DFT results

* wurtzite-structure GaN with 16.7% of its cation sites occupied by In, (0001) film, -3% biaxial strain, one Ga$_{40}$In$_{8}$N$_{48}$ SQS: r²SCAN+rVV10 V per cation 22.82 Å3, ratio of the c to the a lattice parameter 1.704, mean wurtzite u value 0.3685, average in-plane stress (positive = tensile, negative = compressive) -13.6 GPa
* the reaction CHCO* → CHC* + O* on Rh(111): rev-vdW-DF2 (remark: not checked against measurements) reaction energy for separately adsorbed reactants and products 0.22 eV
* 2H-WSe$_{2}$, (H$_\text{i}$ + O$_\text{Se}$) complex, 2H polytype, at the measured lattice, charge -1, atom: O with 1 H at 1.00 Å and 3 W at 2.21 Å, part of the defect: PBEsol ΔSCF on r²SCAN geometries (remark: such values missed their lab check) O 1s XPS chemical shift vs. O on the Se site (q = 0) 0.96 eV
* Ti(CH3)2Cp2 adsorbed on Si-terminated C54-TiSi2(111): rev-vdW-DF2 (remark: this method missed its lab check) E$_{ads}$ (negative if bound) -0.67 eV, formation energy relative to Ti(s), CH$_{4}$(g) and H$_{2}$(g) 10.78 eV
* gas-phase dissociative electron attachment e⁻ + SiMe3(OtBu) → SiMe2(OtBu)⁻ + CH3: PBE0-D3(BJ)//ωB97X-D3(BJ) (remark: not checked against measurements) 0 K thermochemical threshold energy 2.95 eV
* rupture of the Si–N linkage of the Si(OH)$_{2}$-NH moiety in a ring-shaped silicon nitride model cluster, Si(OH)$_{2}$NH(SiH$_{2}$NH), by H$_{3}$PO$_{4}$ in water, 3 additional explicit water molecules, 1 M etchant, associative pathway, not the lowest path found: ωB97M-V/SMD//B3LYP-D4 (remark: this method missed its lab check; rough, as a constrained structure stands in for a saddle; ωB97M-V's Si-N barriers are far below those from measured etch rates) Gibbs free energy barrier at 25 °C (largest rise from the reactants or any preceding minimum) 14.2 kJ mol⁻¹
* monoclinic HfO$_{2}$ in P2$_{1}$/c, #14, (V$_\text{O}$ + F$_\text{O}$) complex, 4-fold Hf-coordinated O site (mean distance 2.20 Å) and 3-fold Hf-coordinated O site (mean distance 2.08 Å), total magnetic moment 0 μB for q = +1 and 1 μB for q = 0: HISS (remark: the host also self-traps holes; such values missed their lab check) FWHM at 0 K of the luminescence from hole capture by a centre of charge 0 0.49 eV
* regular Zn-O bond near the a-HfO$_{2}$/a-InGa$_{3}$Zn$_{2}$O$_{8}$ interface, 0.3 Å into the amorphous HfO2 from interface 1, total charge 0, reaction: Zn-O + H2O → Zn-OH + H-O: hybrid DFT (HSE06) (remark: one path at one site in one model; an end point may not be fully relaxed; the path dips below its end; not checked against measurements) E$_{FS}$ relative to neutral site + H$_{2}$O(g) 0.51 eV
* ordered PbZr$_{0.5}$Ti$_{0.5}$O$_{3}$ in R3m, #160, point defect Cr$_\text{Zr}$: r²SCAN with HSE06 band edges (remark: a further charge may be stable; this method missed its lab check) upper limit of the stable charge-state range 2 e, lowest stable defect charge state -1 e
* N(CH$_{3}$)$_{3}$ overlayer on Ru(0001), 1.02 nm² surface supercell: RPBE//rev-vdW-DF2 coverage-averaged adsorption energy at 1.0/nm², per adsorbate, negative when stable -0.08 eV, coverage-averaged adsorption energy at 2.0/nm², per adsorbate, negative when stable 0.14 eV, coverage-averaged adsorption energy at 2.9/nm², per adsorbate, negative when stable 0.34 eV
* gaseous HfFCl3, name: trichlorofluorohafnium: binary-encounter-Bethe (BEB) theory on Hartree-Fock orbitals with an ωB97M-V threshold (remark: not checked against measurements; Hartree-Fock's electronic state may differ from DFT's) electron-impact ionisation rate coefficient for Maxwellian electrons at kT = 2 eV 1.2e-16 m³/s, electron-impact ionisation rate coefficient for Maxwellian electrons at kT = 3 eV 1.5e-15 m³/s, electron-impact ionisation rate coefficient for Maxwellian electrons at kT = 5 eV 1.3e-14 m³/s, electron-impact ionisation rate coefficient for Maxwellian electrons at kT = 10 eV 7.9e-14 m³/s
* gas-phase dissociative electron attachment e⁻ + SiCl2(OSiMe3) → SiCl(OSiMe3) + Cl⁻: PBE0-D3(BJ)//ωB97X-D3(BJ) (remark: not checked against measurements) 0 K thermochemical threshold energy -0.57 eV
* tin substituting for germanium in a free-standing black-phosphorus-like puckered GeSe monolayer: hybrid DFT (HSE06) (remark: the defect holds the carrier little better than the perfect sheet does; an unsure charge correction; such values missed their lab check) (0/-2) level relative to the valence band maximum 2.22 eV, (0/-2) level's depth below the conduction band minimum -0.32 eV, vacuum-referenced (0/-2) charge transition level -2.89 eV
* Ta in Im$\bar{3}$m, #229, uniaxial strain ⊥ (110), zero transverse strain: DFT-PBEsol true tensile stress σ at ε = 1.2% 3.51 GPa, true tensile stress σ at ε = 3% 8.30 GPa, true tensile stress σ at ε = 6% 15.2 GPa
* AlN, (Be$_\text{Al}$ + B$_\text{Al}$) complex, charge -1, C1 symmetry, local vibrational mode: the only one, in a phonon gap: PBEsol at r²SCAN's lattice (remark: its lab check passed, but had no case like this) vibrational frequency in the harmonic approximation 590 cm⁻¹
* initially bare β-Si3N4(10-10), after replacing 1.5 N per nm² by 3 Cl each, reaction N(surface) + 3/2 Cl2(g) → 3 Cl(surface) + 1/2 N2(g), 1.32 nm² cell: rev-vdW-DF2//r²SCAN+rVV10 (remark: not checked against measurements; a rebuilt layer, which a real surface needn't reach) avg. reaction energy, zero to current coverage -7.12 eV
* Ca-doped m-ZrO$_{2}$ (P21/c), 6.25 cat% Ca, with 3.12% compensating O vacancies, 0 GPa, Zr$_{30}$Ca$_{2}$O$_{62}$ quasirandom supercell, single configuration: HSE06 on r²SCAN+rVV10 geometries (remark: not checked against measurements; the polar phase is strongly distorted) offset of the highest occupied level from that of the polar Pca2_1 phase, aligned at the anions -0.07 eV, conduction-band offset relative to the polar Pca21 phase (anion-aligned) -0.45 eV
* clean α-Al$_{2}$O$_{3}$(0001), surface O atom (bonded to 3 Al, and to Zr of the adsorbate; level with the adsorbate-free surface's top heavy atom) beside intact adsorbed ZrCp(NMe2)3, at a coverage of 0.73/nm²: r²SCAN+rVV10 (remark: partly dissociated, with a bond stretched by over 18%; at best metastable, as a reacted form is lower) shortest O–Al bond length 1.81 Å, distance from O to its farthest bonded Al neighbor 2.10 Å, O(surface)-Zr(adsorbate) bond distance 2.11 Å
* cyclo[C(CH3)(NCH3)N(CH3)SiH]* → SiHC(CH3)(NCH3)2* on Ir(111): r²SCAN+rVV10//rev-vdW-DF2 (remark: the same calculation in rev-vdW-DF2 missed its lab check; a bond is so stretched that an adsorbate may be little more than its pieces; only an estimate, as no saddle converged; a reactant or product has no intact minimum; further bonds break past the saddle) intrinsic activation energy of the surface step, from the adsorbed reactant 1.10 eV
* monoclinic ZrO2 in P21/c, Ru on Zr's site, net spin 1 μB at charge -3 and 0 μB at charge -4, in a metastable form at charge -4: r²SCAN + one-dimensional multiphonon theory with HSE06 coupling (remark: one charge is never the lowest (negative U); it has rearranged away from the named sites; the repulsion is overstated; such values missed their lab check badly, and real capture can be far faster) direct nonradiative multiphonon electron capture cross section at T = 300 K, initial charge state -3 8.9e-24 cm²
* CH adsorbed on the (111) face of NiSi terminated by both nickel and silicon and already bearing 10.4 silicon adatoms per square nanometer, 1.16 nm² surface supercell: rev-vdW-DF2 shortest adsorbate-to-substrate C–Si bond distance 1.92 Å, d(C–H) in the adsorbate 1.10 Å
* otherwise hydrogen-terminated Ge(110) surface, reaction SiH2CH3* → SiH* + CH4(g) (elimination from an adsorbed fragment; the group's CH3 leaves with one of its own H atoms) at two bonded surface atoms (Ge-SiH2CH3 and Ge-H), surface cell area 1.36 nm²: ωB97M-V//r²SCAN+rVV10 (remark: not checked against measurements) E$_{a}$ from the start of the path 2.95 eV, reverse activation energy from the adsorbed products 1.07 eV
* amorphous SiO$_{2}$ with an OH coverage of 4.1 nm⁻², etch step (*O)3SiF + H(g) → (*O)2SiF• + *OH (H• breaking the Si-O back bond, from the O side), starting geometry around one Si atom: Si-F bond of 1.58 Å, Si-O bonds of 1.60, 1.61 and 1.63 Å, in a cell of 1.45 nm²: transition-state theory on RPBE//r²SCAN+rVV10 (remark: r2SCAN+rVV10 missed its lab check on barriers; one patch of a glass that a learned potential made; one site of one small amorphous model; semilocal DFT tends to lower or remove radicals' barriers; the reference surface relaxed to a lower form; the surface is metastable, as it has a lower form) log10 of the rate per empty site in s⁻¹ for gas-phase reactant at 1 Torr crossing the barrier at 25 °C -16.3, log10 of the rate per empty site in s⁻¹ for gas-phase reactant at 1 Torr crossing the barrier at 250 °C -7.0, log10 of the rate per empty site in s⁻¹ for gas-phase reactant at 1 Torr crossing the barrier at 600 °C -2.0
* the reaction AlClF2* → AlClF* + F* on Al-terminated Al3Ti(110): rev-vdW-DF2 breaking Al-F bond distance at the TS 3.05 Å, imaginary frequency of the transition state (magnitude, rigid slab) 123 cm⁻¹, Q$_{ads}$^TS (Bader, net) -1.60 e, zero-point energy correction to the forward activation energy -0.02 eV
* YPdSi in Pmmn, #59, at the r2SCAN equilibrium geometry, lattice constants ordered a < c < b: DFT (r2SCAN) ballistic conductance per unit area across the (001) plane 0.200 ×10¹⁵ S/m², ballistic conductance per unit area across the (100) plane 0.382 ×10¹⁵ S/m², ballistic conductance per unit area across the (010) plane 0.276 ×10¹⁵ S/m², ballistic conductance per unit area across the (110) plane 0.369 ×10¹⁵ S/m², ballistic conductance per unit area across the (101) plane 0.346 ×10¹⁵ S/m², ballistic conductance per unit area across the (011) plane 0.239 ×10¹⁵ S/m²
* gas-phase dissociative ionization e⁻ + EtC≡CEt → CH3CH2CCCH2CH2 + H⁺ + 2 e⁻, parent molecule: 3-hexyne: CCSD(T)//ωB97X-D3(BJ) 0 K thermochemical threshold energy 17.93 eV
* interstitial H2O (molecular or as 2 OH) in low-density amorphous InGaZnO$_{4}$ (ρ = 5.24 g/cm³), at a site beside a void where it rests at charge 0 as two hydroxyls, with O bonded to Zn at 2.04 Å, In at 2.15 Å, In at 2.61 Å, and O bonded to Zn at 1.90 Å, Zn at 2.00 Å, Fermi level at the conduction band minimum, against water vapour: HISS (remark: a learned potential made the glass; not checked against measurements, and a related check on crystals missed; without dispersion; one site in one model) defect formation energy, q = 0 -1.38 eV
* Al–H bond cleavage in adsorbed AlH on Cu(111), leaving Al* and H*: RPBE//rev-vdW-DF2 (remark: this method puts whole depositions too far uphill) reaction energy for separately adsorbed reactants and products 0.40 eV
* adsorbate-free Si(001)-(2x1), band of the symmetric Ge-H stretch of GeH3 bonded to Si (one mode per cell) at the reacting site after the step GeH4(g) → GeH3* + H* (at the two atoms of one dimer (bare Si and bare Si)), 2.4 nm² supercell: DFT-PBEsol (remark: not checked against measurements; the product may have lower forms; rough, from few k-points) infrared intensity per cell, sum of the two in-plane polarizations 68 km/mol
* gaseous BiCl2, name: bismuth dichloride: ωB97M-V without VV10//ωB97X-D3(BJ) (remark: not checked against measurements) mean static electronic polarisability 11.0 Å3
* amorphous Ga-Zn oxide (Ga:Zn = 5:1), Ga atom (neighbours O at 1.80, 1.83, 1.88 and 1.89 Å; nearest metal Ga at 3.07 Å; 4.41 Å from the defect) at an O vacancy holding one H (charge 0; as H on metal; the missing O was bonded to 3 Ga; nearest metals Ga at 1.6 Å, Ga at 1.7 Å, Ga at 1.9 Å, Zn at 3.2 Å and Ga at 3.3 Å): DFT (r2SCAN) (remark: not checked against measurements; a learned potential made the glass; this method's Ga and In couplings were 30 to 70% too small in two measured radicals; the isotropic part lacks core polarization; this form is never the stable one in HSE06) ⁶⁹Ga isotropic hyperfine coupling constant 213 MHz, principal value of A(⁶⁹Ga) with the smallest magnitude 205 MHz, intermediate-magnitude principal value of the ⁶⁹Ga hyperfine tensor 205 MHz, largest-magnitude ⁶⁹Ga A-tensor principal component 229 MHz
* AlAs, point defect Co$_\text{i}$: r²SCAN with HSE06 band edges (remark: a lower state may be missing; a charge may not be stable; such peaks were too low in GaN) PL peak position for radiative hole capture by the 0 charge state 1.21 eV